## Ta3Nb5Pt2 (space group Amm2)
GGA-PBEsol results
isotropic aggregate VP: 4.552 km/s
vt (polycrystal): 2.000 km/s
Debye temperature from elastic constants: 261.4 K

## Nb2Ru2CN (space group Pm)
GGA-PBEsol results
isotropic aggregate VP: 6.127 km/s
vt (polycrystal): 3.079 km/s
Debye temperature from elastic constants: 447.3 K

## CsAsN2 (space group Fd-3m)
PET-OMat-S (machine-learned potential) results
isotropic aggregate VP: 5.502 km/s
vt (polycrystal): 3.277 km/s
Debye temperature from elastic constants: 413.0 K

## Co5Ga (space group Cmmm)
GGA-PBEsol results
isotropic aggregate VP: 5.911 km/s
vt (polycrystal): 3.004 km/s
Debye temperature from elastic constants: 453.5 K

## Cd3HgS3Te (space group Pc)
GGA-PBEsol results
isotropic aggregate VP: 3.593 km/s
vt (polycrystal): 1.638 km/s
Debye temperature from elastic constants: 183.4 K

## Cs2AgRhCl6 (space group Fm-3m)
PET-MAD-S 1.6 (machine-learned potential) results
isotropic aggregate VP: 3.603 km/s
vt (polycrystal): 1.935 km/s
Debye temperature from elastic constants: 215.7 K

## Hf2Ti4CN3 (space group C2)
GGA-PBEsol results
isotropic aggregate VP: 6.981 km/s
vt (polycrystal): 4.196 km/s
Debye temperature from elastic constants: 598.6 K

## K2SCl6 (space group Fm-3m)
PET-MAD-S 1.6 (machine-learned potential) results
isotropic aggregate VP: 3.690 km/s
vt (polycrystal): 2.155 km/s
Debye temperature from elastic constants: 241.6 K

## K2Y2Se3S (space group Cm)
GGA-PBEsol results
remark: doubtful: it relaxed to a cell whose proportions differ from the given one's by over 8%
isotropic aggregate VP: 4.232 km/s
vt (polycrystal): 2.420 km/s
Debye temperature from elastic constants: 264.5 K

## HfV2Al2In2 (space group Imm2)
GGA-PBEsol results
isotropic aggregate VP: 5.312 km/s
vt (polycrystal): 3.000 km/s
Debye temperature from elastic constants: 385.9 K

## YAl (space group Pm-3m)
PET-OMAD-S (machine-learned potential) results
isotropic aggregate VP: 5.061 km/s
vt (polycrystal): 2.920 km/s
Debye temperature from elastic constants: 341.2 K

## La4NiPt3Zn2 (space group Cm)
r2SCAN meta-GGA results
isotropic aggregate VP: 3.548 km/s
vt (polycrystal): 1.595 km/s
Debye temperature from elastic constants: 190.4 K

## Ca2Pd2In (space group Immm)
GGA-PBEsol results
isotropic aggregate VP: 4.127 km/s
vt (polycrystal): 2.099 km/s
Debye temperature from elastic constants: 248.7 K

## MgCdZn2Te2S2 (space group P2)
GGA-PBEsol results
isotropic aggregate VP: 4.077 km/s
vt (polycrystal): 2.036 km/s
Debye temperature from elastic constants: 230.6 K

## Ni5As (space group Cmmm)
GGA-PBEsol results
isotropic aggregate VP: 5.786 km/s
vt (polycrystal): 2.798 km/s
Debye temperature from elastic constants: 423.5 K

## MgZnGe2O6 (space group R3)
DFT-LDA results
isotropic aggregate VP: 7.427 km/s
vt (polycrystal): 3.922 km/s
Debye temperature from elastic constants: 615.0 K

## KNa2N9 (space group C2/m)
GGA-PBEsol results
isotropic aggregate VP: 4.098 km/s
vt (polycrystal): 1.807 km/s
Debye temperature from elastic constants: 240.2 K

## Ba4Tl3InBi3As (space group Cm)
GGA-PBEsol results
isotropic aggregate VP: 2.636 km/s
vt (polycrystal): 1.455 km/s
Debye temperature from elastic constants: 144.8 K

## Ca2SiGeO6 (space group Fm-3m)
MACE-MPA-0 (machine-learned potential) results
isotropic aggregate VP: 8.901 km/s
vt (polycrystal): 5.489 km/s
Debye temperature from elastic constants: 835.5 K

## PdPtAu2Cu2In2 (space group C222)
GGA-PBEsol results
isotropic aggregate VP: 3.881 km/s
vt (polycrystal): 1.585 km/s
Debye temperature from elastic constants: 213.3 K

## LaAgSn (space group F-43m)
PET-OMAD-S (machine-learned potential) results
isotropic aggregate VP: 3.450 km/s
vt (polycrystal): 1.489 km/s
Debye temperature from elastic constants: 166.1 K

## Cs2Rb6Te3Se (space group Fmm2)
N12 results
isotropic aggregate VP: 2.339 km/s
vt (polycrystal): 1.257 km/s
Debye temperature from elastic constants: 112.2 K

## Cu3AuI4 (space group P-43m)
N12 results
isotropic aggregate VP: 2.938 km/s
vt (polycrystal): 1.412 km/s
Debye temperature from elastic constants: 154.5 K

## Ga4P3N (space group Cm)
PET-OMAD-S (machine-learned potential) results
isotropic aggregate VP: 5.955 km/s
vt (polycrystal): 3.371 km/s
Debye temperature from elastic constants: 428.4 K